First-principles data

Ni2 on θ-TaN(0001) terminated by a full NH layer in place of the next N, most stable configuration found, no reaction with the surface by GGA-PBEsol (remark: the same calculation in r2SCAN+rVV10 missed its lab check; rests on an intact structure that is metastable against reacting with the surface; an idealized termination) => binding energy per atom against isolated adatoms (positive if bound) -0.49 eV, energy to detach one atom as an isolated adatom -0.98 eV, energy per atom relative to the bulk metal 2.67 eV, binding energy per atom against free atoms (positive if bound) 2.79 eV
the reaction Al(N(CH3)2)(acac)* → Al(acac)* + N(CH3)2* on Al-terminated RuAl(100), acac: acetylacetonate by harmonic transition-state theory on r2SCAN+rVV10//rev-vdW-DF2 (remark: the same calculation in rev-vdW-DF2 missed its lab check on barriers) => log10 of the forward rate constant in s⁻¹ (200 °C) -3.9, log10 of the forward rate constant in s⁻¹ (300 °C) -0.8, log10 of the forward rate constant in s⁻¹ (400 °C) 1.4, log10 of the backward rate constant in s⁻¹ (300 °C, per site at unit coverages) 10.3
Br on Se's site in free-standing monolayer 1T-ZrSe2 by r2SCAN+rVV10 (remark: depends on the cell's size; not checked against measurements) => formation energy when neutral (from solid Br and solid Se) -0.17 eV
reaction IrCp(CO)2* → Ir(cyclo[CCHCHCHCH])(CO)2* + H* on Ir(111) by r2SCAN+rVV10//rev-vdW-DF2 (remark: the same calculation in rev-vdW-DF2 missed its lab check) => activation barrier from the adsorbed reactant 0.62 eV, energy of the transition state relative to the gas-phase reactant -3.46 eV
Cu2O(100) with 5.6 bridging OH per nm² (a model of copper's native oxide), reaction O-H* + MoOF4 → O-MoOF3* + HF, 1.43 nm² cell by rev-vdW-DF2//r2SCAN+rVV10 (remark: r2SCAN+rVV10 missed its lab check on barriers; a lower path may exist; an electron probably moves on adsorption) => activation barrier (from the adsorbed state) 0.76 eV
unsupported 5-cation-layer Hf0.5Zr0.5O2 (201) slab cleaved from the antipolar Pbca phase, pristine surface, alternating planes of hafnium and zirconium, indexed using lattice parameters 10.0, 5.2 and 5.1 Å by LDA on r2SCAN+rVV10 geometries (remark: not checked against measurements; it may have no barrier to the lower form; only metastable) => surface energy (mean of both faces) 1.8 J/m2, energy relative to the bulk monoclinic (P21/c) phase 847.2 meV per cation, magnitude of the difference between its faces' vacuum levels 0.28 eV
the reaction CH2CH(C)O* → CHCH(C)O* + H* on Mo(111) by optB88-vdW//rev-vdW-DF2 (remark: not checked against measurements) => reaction energy (each species adsorbed separately) -0.38 eV
interstitial C near the interfaces of SiO2 on 4H-SiC(0001) and (000-1), 4.2 Å into the 4H-SiC from interface 1, the Si face, (0001), of 4H-SiC against SiO2, bonded to 1 C + 2 Si at charge +2, bonded to 1 C + 3 Si at charge -2, Fermi level at the VBM of 4H-SiC, against graphite by HISS (remark: one site in one model; its depth differs with its charge; not checked against measurements) => formation energy (charge -1) 9.14 eV, formation energy (charge -2) 12.86 eV
methylated amorphous SiO2 (a model of SiOCH), with 2.8 Si-CH3 and 1.4 OH per nm², reaction OH* + EtOH → OEt* + H2O (EtOH = ethanol), 1.45 nm² cell by optB88-vdW//r2SCAN+rVV10 (remark: r2SCAN+rVV10 missed its lab check on barriers; one patch of a glass that a learned potential made; the slab may have a lower form) => activation barrier (from the adsorbed state) 1.27 eV, transition-state energy (relative to the separated reactants) 0.41 eV
Si, substitutional Au, charge +1, spin 1, about Cs symmetry, nucleus: Si with 4 Si at 2.35 to 2.36 Å, 5.91 Å from the atom with the most spin, mean of 3 alike by DD-PBE0 on HSE06 geometries (remark: the ground state is unsure) => net spin on the atom (in its Voronoi cell) 0.032 electrons
the aqueous cleavage of the Hf-O bond of HfF3-OSi(OH)3 (a cluster model of a silicate of Hf) by F⁻, 3 further explicit waters, etchant at 1 mol/L, a path on which the metal first binds the new group by ωB97M-V/SMD//B3LYP-D4 (remark: this method missed its lab check; rough, as its top isn't a saddle; the metal has fewer neighbors than in many solids, so may react far more easily than its film; the metal may hold too few waters; ωB97M-V's barriers on metals are below measured ones; forms with a further bridge, which can be much lower, were left out) => Gibbs energy barrier at 25 °C (largest rise from the reactants or any minimum reached first) 60.2 kJ/mol, log10 of the Eyring rate per bond in s⁻¹ (25 °C, 1 mol/L of etchant) 2.2
the Σ3 (11-1)/(-1-15)[1-10] asymmetric tilt grain boundary in rock-salt TiC by r²SCAN (remark: not checked against measurements) => grain boundary energy 2.398 J/m², excess volume per area 0.23 Å